Simulation summary

With r2SCAN+U, we obtain for CoTi4(PO4)6 (space group R-3) a largest phonon frequency in the Brillouin zone of 1290 cm-1, a maximum longitudinal phonon frequency at the Gamma point of 1285 cm-1, a phonon band center of 503 cm-1, a Debye temperature θD from the average phonon frequency of 965 K, a width of the widest forbidden frequency range between phonon bands of 244 cm-1 and a ZPE of 93.6 meV per atom.
With r2SCAN, we obtain for Al₅C₃N (space group P6₃/mmc) a largest phonon frequency in the Brillouin zone of 893 cm-1, a maximum longitudinal phonon frequency at the Gamma point of 893 cm-1, a phonon band center of 481 cm-1, a Debye temperature θD from the average phonon frequency of 922 K, a width of the widest forbidden frequency range between phonon bands of 0 cm-1 and a ZPE of 89.4 meV per atom.
Calculations on MnBi₆Se₁₀ (space group R-3m) with r2SCAN+rVV10 (remark: may be too low, without LO-TO splitting) yield a largest phonon frequency in the Brillouin zone of 188 cm-1.
With r2SCAN, we obtain for L12 Fe₃Ge a largest phonon frequency in the Brillouin zone of 309 cm-1, a phonon band center of 200 cm-1, a Debye temperature θD from the average phonon frequency of 384 K, a width of the widest forbidden frequency range between phonon bands of 0 cm-1, a ZPE of 37.2 meV per atom and a specific heat at constant volume at 298 K of 0.383 kJ/(kg K).
With r2SCAN, we obtain for Pb₃Na₆P₄S₁₆ (space group R3m) a largest phonon frequency in the Brillouin zone of 569 cm-1, a maximum longitudinal phonon frequency at the Gamma point of 568 cm-1, a phonon band center of 214 cm-1, a Debye temperature θD from the average phonon frequency of 410 K, a width of the widest forbidden frequency range between phonon bands of 114 cm-1 and a ZPE of 39.8 meV per atom.
With r2SCAN+U+rVV10, we obtain for α-VO(SO4) (space group P4/n) a largest phonon frequency in the Brillouin zone of 1239 cm-1, a maximum longitudinal phonon frequency at the Gamma point of 1235 cm-1, a phonon band center of 520 cm-1, a Debye temperature θD from the average phonon frequency of 998 K, a width of the widest forbidden frequency range between phonon bands of 219 cm-1 and a ZPE of 96.7 meV per atom.
Calculations on Ag2ReCl6 (space group R-3) with r2SCAN+rVV10 yield a largest phonon frequency in the Brillouin zone of 350 cm-1, a phonon band center of 158 cm-1, a Debye temperature θD from the average phonon frequency of 302 K, a width of the widest forbidden frequency range between phonon bands of 78 cm-1, a ZPE of 29.3 meV per atom and a specific heat at constant volume at 298 K of 0.342 kJ/(kg K).
Calculations on CrBeCsSe₃ (space group Cmcm) with r2SCAN+rVV10 yield a largest phonon frequency in the Brillouin zone of 535 cm-1, a maximum longitudinal phonon frequency at the Gamma point of 535 cm-1, a phonon band center of 191 cm-1, a Debye temperature θD from the average phonon frequency of 366 K, a width of the widest forbidden frequency range between phonon bands of 92 cm-1 and a ZPE of 35.4 meV per atom.